According to PBEsol ΔSCF on r2SCAN+rVV10 geometries, a surface Zn atom (bonded to 3 O, and to N of the adsorbate; 0.1 Å above the adsorbate-free surface's top heavy atom; one of 2 alike) beside the adsorbed product of the step ZrCp(NMe2)3 → Zr(C5H5)(NMe2)2* + NMe2* on pristine (10$\bar{1}$0)-oriented slab of wurtzite-phase ZnO (areal coverage of 0.75 per square nanometer) (remark: its lab check passed, but had no case like this; the product may have lower forms) has a core-level Zn 2p3/2 binding-energy shift (relative to the substrate's own line) of -0.16 eV.